[DFT (r2SCAN)] KSi in I4₁/acd: square root of the per-axis mean-square displacement (MSD) of K at 298 K = 0.167 Å, square root of the per-axis mean-square displacement (MSD) of Si at 298 K = 0.143 Å
[r2SCAN+rVV10] Cu2MnGaTe4 in I-42m: square root of the per-axis mean-square displacement (MSD) of Cu at 298 K = 0.134 Å, square root of the per-axis mean-square displacement (MSD) of Mn at 298 K = 0.128 Å, square root of the per-axis mean-square displacement (MSD) of Ga at 298 K = 0.122 Å, square root of the per-axis mean-square displacement (MSD) of Te at 298 K = 0.117 Å
[DFT (r2SCAN)] SrBiO₂F in P2₁/m: square root of the per-axis mean-square displacement (MSD) of Sr at 298 K = 0.098 Å, square root of the per-axis mean-square displacement (MSD) of Bi at 298 K = 0.101 Å, square root of the per-axis mean-square displacement (MSD) of O at 298 K = 0.117 Å, square root of the per-axis mean-square displacement (MSD) of F at 298 K = 0.128 Å
[DFT (r2SCAN)] BaMg₂Ge₂ in I4/mmm: square root of the per-axis mean-square displacement (MSD) of Ba at 298 K = 0.100 Å, square root of the per-axis mean-square displacement (MSD) of Mg at 298 K = 0.100 Å, square root of the per-axis mean-square displacement (MSD) of Ge at 298 K = 0.094 Å
[DFT (r2SCAN)] ReO2 in Pbcn: square root of the per-axis mean-square displacement (MSD) of Re at 298 K = 0.039 Å, square root of the per-axis mean-square displacement (MSD) of O at 298 K = 0.060 Å
[DFT (r2SCAN)] NaHg2O2I in P6222: square root of the per-axis mean-square displacement (MSD) of Na at 298 K = 0.158 Å, square root of the per-axis mean-square displacement (MSD) of Hg at 298 K = 0.128 Å, square root of the per-axis mean-square displacement (MSD) of O at 298 K = 0.134 Å, square root of the per-axis mean-square displacement (MSD) of I at 298 K = 0.145 Å
[DFT (r2SCAN)] Li₁₄P₂O₃N₆ in P3̄: square root of the per-axis mean-square displacement (MSD) of Li at 298 K = 0.100 Å, square root of the per-axis mean-square displacement (MSD) of P at 298 K = 0.058 Å, square root of the per-axis mean-square displacement (MSD) of O at 298 K = 0.076 Å, square root of the per-axis mean-square displacement (MSD) of N at 298 K = 0.071 Å
[DFT (r2SCAN)] Gd₃WO₆Cl₃ in P6₃/m: square root of the per-axis mean-square displacement (MSD) of Gd at 298 K = 0.077 Å, square root of the per-axis mean-square displacement (MSD) of W at 298 K = 0.058 Å, square root of the per-axis mean-square displacement (MSD) of O at 298 K = 0.081 Å, square root of the per-axis mean-square displacement (MSD) of Cl at 298 K = 0.090 Å
[DFT (r2SCAN)] ZnGaON in Pmc2₁: square root of the per-axis mean-square displacement (MSD) of Zn at 298 K = 0.077 Å, square root of the per-axis mean-square displacement (MSD) of Ga at 298 K = 0.065 Å, square root of the per-axis mean-square displacement (MSD) of O at 298 K = 0.072 Å, square root of the per-axis mean-square displacement (MSD) of N at 298 K = 0.071 Å
[r2SCAN+rVV10] Ag(XeF₂)₂(PF₆) in I4/mcm: square root of the per-axis mean-square displacement (MSD) of Ag at 298 K = 0.151 Å, square root of the per-axis mean-square displacement (MSD) of P at 298 K = 0.128 Å, square root of the per-axis mean-square displacement (MSD) of Xe at 298 K = 0.136 Å, square root of the per-axis mean-square displacement (MSD) of F at 298 K = 0.184 Å
[DFT (r2SCAN)] Pr2SiO4(CN2) in P-1: square root of the per-axis mean-square displacement (MSD) of Pr at 298 K = 0.074 Å, square root of the per-axis mean-square displacement (MSD) of Si at 298 K = 0.068 Å, square root of the per-axis mean-square displacement (MSD) of C at 298 K = 0.096 Å, square root of the per-axis mean-square displacement (MSD) of O at 298 K = 0.088 Å, square root of the per-axis mean-square displacement (MSD) of N at 298 K = 0.114 Å
[DFT (r2SCAN)] K₃Zn₂F₇ in I4/mmm: square root of the per-axis mean-square displacement (MSD) of K at 298 K = 0.121 Å, square root of the per-axis mean-square displacement (MSD) of Zn at 298 K = 0.083 Å, square root of the per-axis mean-square displacement (MSD) of F at 298 K = 0.126 Å